Simulation summary

Task: estimate the r2SCAN+rVV10 result for the reaction Si-O-H* + GaMe3 → Si-O-GaMe2* + CH4 (next cycle's ligand exchange; following O-H* + SiCl4 → O-SiCl3* + HCl and then O-SiCl3* + H2O → O-SiCl2(OH)* + HCl and then O-SiCl2(OH)* + H2O → O-SiCl(OH)2* + HCl and then O-SiCl(OH)2* + H2O → O-Si(OH)3* + HCl; the grafted Si is bonded to one O of the surface) on low-cristobalite SiO<sub>2</sub>(101) carrying 4.9 single (Q³) SiOH groups per 100 Å² (in-plane supercell area of 1.63 nm²) (remark: this method missed its lab check on barriers).
Answer: activation barrier (from the adsorbed state) 0.75 eV, transition-state energy (relative to the separated reactants) -0.10 eV, reverse barrier (from the adsorbed products) 1.52 eV and overall barrier (largest rise from any state to a later one, desorption included) 0.75 eV

Q: What does r2SCAN+rVV10 give for the etch step (*Ge)SiH2Cl + HF(g) → *GeH + SiH2ClF(g) (HF breaking the last Si-Ge back bond) on slab of Ge(111) whose top-layer atoms are each capped with one H (simulation cell of 1.25 nm²) (remark: this method missed its lab check on barriers)?
A: The activation barrier (from the adsorbed state) is 1.48 eV, the transition-state energy (relative to the separated reactants) is 1.23 eV and the reverse barrier (from the adsorbed products) is 2.40 eV.

Q: What does HSE06-D3(BJ)//r2SCAN+rVV10 give for the ligand transfer F* + SiI4 → I* + SiFI3, which hands I to a top La atom (originally bonded to 9 F) on LaF<sub>3</sub> (0001) surface (surface area of 1.33 nm² per cell) (remark: r2SCAN+rVV10 missed its lab check on barriers; other bonds change too)?
A: The activation barrier (from the adsorbed state) is 0.51 eV, the transition-state energy (relative to the separated reactants) is -0.57 eV, the reverse barrier (from the adsorbed products) is 1.32 eV and the overall barrier (largest rise from any state to a later one, desorption included) is 1.09 eV.

Q: What does rev-vdW-DF2//r2SCAN+rVV10 give for the etch step (*Si)(*SiH)Si(OH)2 + H2O(g) → (*Si)Si(OH)3 + *SiH2 (H2O breaking the Si-Si chain bond; once the site has reacted with 1 H2O) on Si(110), with one H on each top Si atom (1.25 nm² cell) (remark: r2SCAN+rVV10 missed its lab check on barriers)?
A: The activation barrier (from the adsorbed state) is 1.63 eV, the transition-state energy (relative to the separated reactants) is 1.17 eV and the reverse barrier is 1.38 eV.

Task: estimate the rev-vdW-DF2//r2SCAN+rVV10 result for the reaction O-H* + AlEt3 → O-AlEt2* + C2H6 (first ligand exchange) on amorphous InGaZnO<sub>4</sub> with 6.9 × 10¹⁴ OH groups/cm² (in-plane supercell area of 1.16 nm²) (remark: r2SCAN+rVV10 missed its lab check on barriers; one patch of a glass that a learned potential made).
Answer: activation barrier (from the adsorbed state) 0.35 eV, transition-state energy (relative to the separated reactants) -1.44 eV and reverse barrier (from the adsorbed products) 1.95 eV

Task: estimate the r2SCAN+rVV10 result for the reaction B(C2H5)3(g) + NH2* → NH(B(C2H5)2)* + C2H6(g) (exchange with a surface group; the two bonds swap partners) at a surface Ga atom on otherwise unpassivated GaN(10-10) surface (adjacent N-H group, surface supercell of 1.32 nm²) (remark: not checked against measurements).
Answer: activation barrier (from an intermediate) 1.18 eV, transition-state energy (relative to the separated reactants) -0.88 eV and reverse barrier (from the adsorbed products) 1.21 eV

Task: estimate the ωB97M-V//r2SCAN+rVV10 result for the etch step *OH + *OH → *O + H2O(g) (H2O forming from OH and a neighbouring OH; once the site has reacted with 2 HF) on pristine monoclinic ZrO<sub>2</sub>(-111) (surface area of 1.33 nm² per cell) (remark: not checked against measurements; the initial surface may have a lower form).
Answer: activation barrier 1.70 eV and reverse barrier (from the adsorbed products) 0.59 eV

Q: What does r2SCAN on r2SCAN+rVV10 geometries give for the reaction B-O + H2S → B-SH + H-O of one molecule with one B-O bond in B- and P-doped silica glass with B:P:Si = 3:2:14 (simulated as Si<sub>28</sub>B<sub>6</sub>P<sub>4</sub>O<sub>75</sub>) (bond with the minimum transition-state energy among those sampled) (remark: barely checked against measurements; the glass is a bond-switching model; probably about 0.2 eV too low, to judge by coupled cluster on molecules; the attacked bond doesn't fully break; a higher saddle may lie on the way)?
A: The activation barrier (from the molecule's lowest state beside the bond) is 1.50 eV.

Q: What does rev-vdW-DF2//r2SCAN+rVV10 give for the reaction O-AlMe(OiPr)* + O3 → O-AlMe(OCMe2-OOOH)* (oxidant's insertion; following O-H* + AlMe2(OiPr) → O-AlMe(OiPr)* + CH4; the grafted Al is bonded to one O and one OH of the surface) on hydroxyl-terminated α-Al<sub>2</sub>O<sub>3</sub>(0001), 15.3 bridging OH per nm² (A = 1.37 nm² per surface cell) (remark: not checked against measurements; a barrierless path may exist; a higher saddle may lie on the way; a lower path may exist; a spin crossing wasn't calculated; an electron probably moves on adsorption; its electronic state is in doubt; one determinant describes ozone poorly; the surface has already gained unpaired spins)?
A: The activation barrier (from the adsorbed state) is 0.43 eV.

Task: estimate the ωB97M-V//r2SCAN+rVV10 result for the reaction AsH2C(CH3)3(g) + CH3* → AsHC(CH3)3* + CH4(g) (exchange with a surface group; the molecule's H atom bonds to the surface group's C atom, and the rest of the molecule stays on the surface) at a surface Ga atom at the trench's edge on otherwise clean GaAs(001) with the β2(2×4) reconstruction (adjacent As-H group, surface supercell of 2.55 nm²) (remark: not checked against measurements).
Answer: activation barrier (from the adsorbed state) 1.84 eV, transition-state energy (relative to the separated reactants) 0.73 eV and reverse barrier (from the adsorbed products) 1.36 eV

Task: estimate the r2SCAN+rVV10 result for the etch step CF3I(g) → CF3 (on 1 In) + I (on 1 As) (CF3I breaking its C-I bond) on adsorbate-free InAs(110) (surface area of 1.57 nm² per cell) (remark: not checked against measurements).
Answer: activation barrier (from the adsorbed state) 0.94 eV, transition-state energy (relative to the separated reactants) 0.32 eV and reverse barrier 0.97 eV

Task: estimate the rev-vdW-DF2//r2SCAN+rVV10 result for the etch step (*N)2(*NH)SiF + HF(g) → (*N)(*NH)SiF2 + *NH (HF breaking the Si-N back bond (to *N)) on (0001) surface of β-Si<sub>3</sub>N<sub>4</sub> with 6.0 NH<sub>2</sub> nm⁻² and 6.0 NH nm⁻² (surface area of 1.50 nm² per cell) (remark: r2SCAN+rVV10 missed its lab check on barriers).
Answer: activation barrier (from the adsorbed state) 1.32 eV, transition-state energy (relative to the separated reactants) 0.58 eV and reverse barrier 0.35 eV